Computed values

Q: What does rev-vdW-DF2 give for Ti in place of one Si atom 4.4 Å below the Si-terminated tetragonal WSi2(112) surface (remark: this method missed its lab check on pure metals)?
A: The Ti-for-Si substitution energy vs. solid titanium and silicon is 0.55 eV.

Task: estimate the transition-state theory on optB88-vdW//r2SCAN+rVV10 result for hexamethyldisilazane adsorbed on bare TiN(100) slab (1.16 nm² cell) (remark: not checked against measurements).
Answer: Arrhenius activation energy Ea,des for desorption of the intact molecule, T = 250 °C 0.90 eV, base-10 logarithm of the rate constant for desorption of the intact molecule in s⁻¹ at 150 °C 7.9, base-10 logarithm of the rate constant for desorption of the intact molecule in s⁻¹ at 250 °C 10.0, base-10 logarithm of the rate constant for desorption of the intact molecule in s⁻¹ at 350 °C 11.4 and base-10 logarithm of the rate constant for desorption of the intact molecule in s⁻¹ at 450 °C 12.3

Q: What does r²SCAN give for Ti at the coincidence interface of Cu(111) with bcc Ta(110) (one solute atom per 0.78 nm², matched at 14:10 surface cells, rotated by 10.2°, Ta strained by 3.1% and -2.7%) (remark: not checked against measurements; an idealized interface, with no sites tried inside the Ta; the conductor would break within itself first)?
A: The free-surface segregation energy of a solute from a substitutional site in bulk Cu to the Cu fracture surface (negative if bound) is -0.11 eV.

Q: What does r2SCAN-D4//ωB97X-D3(BJ) give for the gas-phase dissociation Bi(NH2)3 → Bi(NH2)2 + NH2 (remark: not checked against measurements)?
A: The BDE(0 K) is 2.35 eV.

Q: What does r2SCAN+rVV10 give for the band of the bend of CH bonded to two C and Hf (mixed with the rock of CH3 bonded to N; the 3rd highest in wavenumber of 6 such; 2 modes per cell) at the reacting site after the step O-H* + HfCp(NMe2)3 → O-Hf(C5H5)(NMe2)2* + HNMe2 on α-cristobalite SiO₂(101) surface with 4.9 single silanol groups per nm² (1.6 nm² cell) (remark: not checked against measurements; the product may have lower forms)?
A: The IR band intensity per simulation cell (electric field along the surface normal) is 1.8 km/mol.

Task: estimate the r²SCAN result for the point defect V_Hf in monoclinic hafnium dioxide (charge -4).
Answer: Bader charge of one O atom 2.1 Å from the defect center -1.20 e, Bader charge of one O atom 2.2 Å from the defect center -1.19 e, Bader charge of one O atom 2.3 Å from the defect center -1.27 e, O Bader charge averaged over 2 atoms located 2.4 Å from the center of the defect -1.25 e, O Bader charge averaged over 2 atoms located 2.5 Å from the center of the defect -1.30 e and Bader charge of one Hf atom 3.1 Å from the defect center 2.61 e

Task: estimate the HSE06 (relaxed in HSE06) result for nitrogen substituting for oxygen in amorphous indium gallium zinc oxide (In:Ga:Zn = 1:4:1) (at an O site originally bonded to Ga at 1.88 Å, Ga at 1.89 Å, Ga at 2.00 Å) (remark: a learned potential made the glass; not checked against measurements, and a related check on crystals missed; one site in one model; may include the glass's own relaxation).
Answer: (-1/0) thermodynamic transition level below the conduction band edge 1.65 eV and (-1/0) thermodynamic transition level above the valence band edge 1.42 eV

Task: estimate the ωB97M-V without VV10//ωB97X-D3(BJ) result for gaseous Rh(acac)(CO) (name: (acetylacetonato)(carbonyl)rhodium).
Answer: molecular dipole moment 2.93 D

Task: estimate the BEEF-vdW on rescaled rev-vdW-DF2 geometries result for bromine incorporated substitutionally at one site in the highest atomic plane of the stepped iridium (211) surface (Br relaxes off the site) (remark: the same calculation in rev-vdW-DF2 missed its lab check on pure metals).
Answer: substitution energy of Br for Ir (Br referenced to gas-phase HBr minus ½ H₂, Ir to solid Ir) -1.21 eV and impurity segregation energy, E(this site) − E(same site type 4.6 Å deep) -6.18 eV

Task: estimate the r2SCAN+rVV10 result for one Ag atom on a free-standing 1H-WSe₂ sheet with an O impurity on one Se site of the upper surface (remark: this method missed its lab check).
Answer: binding energy at the global-minimum site with respect to the free atom, positive if bound 0.80 eV, energy at the penetration transition state, referenced to the free atom 3.62 eV, energy change on moving one Ag atom from the bulk to its most stable site 2.37 eV, transition-state energy for passing through the sheet, relative to bulk Ag 6.78 eV, energy of the lowest-energy site referenced to the adatom on the pristine sheet -0.09 eV and relative energy of the pass-through transition state (zero: adatom on pristine sheet) 4.33 eV

Task: estimate the PBE0-D3(BJ)/SMD//B3LYP-D4 with no outer waters result for the aqueous equilibrium [TiOF4]²⁻ + HF ⇌ [TiF5(OH)]²⁻ (remark: not checked against measurements, and ωB97M-V/SMD's mean absolute error on binding constants is 8.1 log units).
Answer: log Keq at 25 °C 8.2

Task: estimate the r²SCAN result for the Hᵢ-O_As complex in cubic aluminum arsenide (in its lowest form at each charge) (remark: not checked against measurements).
Answer: defect relaxation volume for q = 0 -21.5 Å^3, lower bound over defect orientations of the formation energy change per unit tensile biaxial strain in the (001) plane, defect charge 0 66 meV/%, largest (most positive or least negative) strain derivative of the formation energy among defect orientations, (001) biaxial tension, q = 0 188 meV/%, dE_f/dε for uniaxial stress ∥ [110] (ε > 0 in tension, q = 0, min. over orientations) -26 meV/% and highest slope of formation energy vs. tensile strain among defect orientations, uniaxial stress along [110], charge 0 108 meV/%

Q: What does G0W0 from r2SCAN + r2SCAN relaxation energies give for the point defect Cuᵢ in carbon in #227 (remark: a lower state may be missing; less sure for a partly filled d or f shell; the host's gap may be too narrow; not converged with the cell's size; not checked against measurements)?
A: The (0/+1) thermodynamic transition level above the valence band edge is 3.63 eV.

Q: What does TASK on r2SCAN+rVV10 geometries give for a shorted FeCAP made of (001)-oriented Pca21 Hf₀.₅Zr₀.₅O₂ and W(110) electrodes (8 cation planes thick, ordered alloy, bcc W strained to fit the film, abrupt single-domain model, polarization counted from cubic fluorite, with Ti in place of all the outermost cations at its top interface, polarized toward the top interface) (remark: not checked against measurements)?
A: The electric field across the film thickness (negative when opposing the polarisation) is 2.2 MV/cm.

Task: estimate the r²SCAN result for an O atom (bonded to 3 In and 1 Ga; 3.74 Å from the defect) at an O vacancy (charge +2; the missing O was bonded to 2 In and 1 Zn; nearest metals In at 2.3 Å, In at 2.4 Å, Zn at 2.8 Å, In at 2.8 Å and In at 3.1 Å) in a-In–Ga–Zn–O with cation ratio In:Ga:Zn = 2:1:2 (remark: not checked against measurements; a learned potential made the glass; without the cell's charged background, about 0.2 eV higher per unit of positive charge; with the core hole its sign may differ).
Answer: initial-state O 1s core-level shift (CLS) from the mean O binding energy in the defect-free film 0.29 eV and ΔEB(O 1s, initial state) with respect to the same site in the defect-free cell 0.02 eV

Task: estimate the r2SCAN+rVV10 result for the reaction Si-C + CH3OH → Si-OCH3 + H-C of one molecule with one Si-C bond in hydrogenated amorphous silicon carbonitride (SiCN:H) with 39% H (modelled as Si36N22C28H54) (at one 1.9 Å bond picked as typical, with the attacked Si bonded to 1 N and 3 C, and the leaving C to 1 H and 3 Si at angles of 104°, 110° and 121° to the bond, in the product) (remark: the glass is a bond-switching model).
Answer: partial charge of the attacked silicon from Bader analysis 2.88 e, q_Bader(leaving C) -1.34 e, Bader charge on the O atom of the molecule -1.37 e and net atomic charge of the transferred H from Bader analysis -0.12 e

Task: estimate the HSE06 on r2SCAN geometries (VASP) result for C_Si at the (111) CTB in silicon in #227 (charge 0) (remark: not checked against measurements).
Answer: E_seg at the site nearest the fault plane, negative for binding 0.037 eV and E_seg at the most stable site near the fault, negative for binding -0.003 eV

Task: estimate the r2SCAN on HSE06 geometries result for a vacancy of Ga next to interstitial H in beta-Ga2O3 in C2/m (charge -1, spin 1/2, on the Ga site with 4 O at a mean 1.84 Å, about Cs symmetry, nucleus: Ga with 4 O at 1.82 to 1.86 Å, 4.27 Å from the atom with the most spin).
Answer: e²qQ/h for ⁶⁹Ga 15.3 MHz and atomic spin population (Voronoi partitioning) 0.000 electrons

Task: estimate the r²SCAN result for the point defect Ag_Ti in titanium trialuminide in #139 (rich limits set by the pure elements or spontaneous vacancies, ignoring other compounds) (remark: not checked against measurements).
Answer: dissolution energy of Ag from bulk Ag (Ti-rich) 2.27 eV and dissolution energy of Ag from bulk Ag (Al-rich) 0.54 eV

Task: estimate the B2GP-PLYP-D3(BJ)//ωB97X-D3(BJ) result for dissociative electron capture by gaseous GaF₃ to give GaF₂⁻ and atomic fluorine (remark: not checked against measurements).
Answer: thermochemical onset at 0 K 2.30 eV

Task: estimate the r²SCAN result for an O atom (bonded to 1 In, 1 Ga and 1 Zn; 2.65 Å from the defect) at an O vacancy holding two H (charge 0; as two H on metals; the missing O was bonded to 2 Ga and 1 Zn; nearest metals Ga at 1.9 Å, Zn at 2.1 Å, Ga at 2.5 Å, Ga at 3.1 Å and Zn at 3.4 Å) in amorphous form of InGaZnO₄ (remark: not checked against measurements; a learned potential made the glass; with the core hole its sign may differ).
Answer: initial-state O 1s core-level shift (CLS) from the mean O binding energy in the defect-free film 0.02 eV and ΔEB(O 1s, initial state) with respect to the same site in the defect-free cell 0.16 eV

Task: estimate the optB88-vdW//r2SCAN+rVV10 result for the reaction HfCl4 → HfCl3* + Cl* at a full inhibitor layer of bis(dimethylamino)dimethylsilane (bound by SiMe2(NMe2)2 → SiC6H17N2* + ½ H2; 2.0 per nm²) on clean Mo(110) surface (1.54 nm² cell) (remark: not checked against measurements; the inhibitors move aside, over an unknown barrier).
Answer: reaction energy from the separated reactants to the adsorbed products -1.87 eV

Q: What does r2SCAN ΔSCF on r2SCAN+rVV10 geometries give for a C atom (in C4H10AlO; bonded to 3 H and C; one of 2 alike) of reacted AlMe2(OiPr) (split into C4H10AlO (on Rh) and CH3 (on Rh)) on clean Rh(111) surface (coverage 1.01 per nm²) (remark: its lab check passed, but had no case like this; other products may be lower)?
A: The C 1s binding energy (referenced to the Fermi level, calibrated to one measured line) is 284.29 eV.

Q: What does binary-encounter-Bethe (BEB) theory on Hartree-Fock orbitals with an ωB97M-V threshold give for gaseous AlMe2(iBu) (name: isobutyldimethylaluminium) (remark: not checked against measurements)?
A: The σ_max (total electron-impact ionization) is 19.9 Å² and the electron energy at the ionization cross section maximum is 71 eV.

Q: What does harmonic transition-state theory on r2SCAN+rVV10//rev-vdW-DF2 give for splitting of NH₂NH* into co-products NH₂* and NH* on the (101̄5) face of ruthenium (remark: the same calculation in rev-vdW-DF2 missed its lab check on barriers)?
A: The decadic logarithm of the forward rate coefficient in s⁻¹ at 200 °C is 6.9, the decadic logarithm of the forward rate coefficient in s⁻¹ at 300 °C is 8.1, the decadic logarithm of the forward rate coefficient in s⁻¹ at 400 °C is 8.9 and the log10 of the reverse rate constant in s⁻¹ at 300 °C, per site at unit coverages is -10.9.

Q: What does scalar-relativistic ωB97M-V give for an isolated pair of neutral Si and Nb atoms (lowest electronic state found, relative to the separate atoms) (remark: not checked against measurements)?
A: The energy relative to the separated atoms at R = 0.2 Å is 10558.3 eV, the energy relative to the separated atoms at R = 0.25 Å is 6474.4 eV, the energy relative to the separated atoms at R = 0.3 Å is 4222.6 eV, the energy relative to the separated atoms at R = 0.35 Å is 2913.5 eV, the energy relative to the separated atoms at R = 0.4 Å is 2100.3 eV and the energy relative to the separated atoms at R = 0.45 Å is 1535.2 eV.

Q: What does HSE06-D3(BJ)//r2SCAN+rVV10 give for tetrakis(dimethylamido)hafnium adsorbed on amorphous Si₂N₂O (1.7 NH₂/nm², 3.4 OH/nm², 3.4 NH/nm²) (1.18 nm² cell) (remark: not checked against measurements; crowded by its periodic images; one patch of a glass that a learned potential made; the adsorbed molecule has a nearly broken bond; the slab has a lower form)?
A: The adsorption energy for molecular (undissociated) adsorption, negative if favourable is -1.50 eV.

Q: What does PBE0-D3(BJ) give for the gas-phase reaction Sc(iBu)3 → ScH(iBu)2 + Me2C=CH2 (remark: not checked against measurements; the saddle lies below the separated products)?
A: The enthalpy of activation at 298 K (one step) is 65.7 kJ/mol and the entropy of activation at 298 K and 1 bar (one step) is -4 J/(mol K).

Task: estimate the DD-RSH-CAM result for the point defect Sb_S in cubic zinc(II) sulfide (remark: this method missed its lab check on levels).
Answer: spectral width of the emission at room temperature (e⁻ capture, initial q = 0) 0.38 eV

Task: estimate the r²SCAN result for an O atom (neighbours Ga at 1.84 Å (which has 4 O), Zn at 2.00 Å (4 O), In at 2.27 Å (5 O), In at 2.29 Å (5 O); 2.46 Å from the defect) at an O vacancy (charge +1; the missing O was bonded to 3 In and 1 Ga; nearest metals In at 1.9 Å, In at 2.0 Å, Ga at 2.4 Å, In at 2.8 Å and Zn at 3.3 Å) in a-In–Ga–Zn–O with cation ratio In:Ga:Zn = 2:1:1 (remark: a learned potential made the glass; it may ionize in a larger cell; this form is never the stable one in HSE06).
Answer: integrated s spin density within the atom's PAW sphere 0.007 electrons and p component of the local spin magnetization in the PAW sphere 0.037 electrons

Task: estimate the RPBE on rescaled r2SCAN geometries result for a freestanding 0.43 nm thick membrane with (111) surface orientation, made of ruthenium aluminide in #221 (5 atomic layers, both faces Al-terminated) (remark: functionals differ widely on its moments).
Answer: highest atom-resolved magnetic moment 0.00 Bohr magnetons

Task: estimate the RPBE//rev-vdW-DF2 result for CCCC on Ni-terminated delta-Ni₂Si(100) (axes b < a < c) (remark: the same calculation in rev-vdW-DF2 missed its lab check).
Answer: formation energy ΔEf with respect to gaseous CH₄ and H₂ 8.92 eV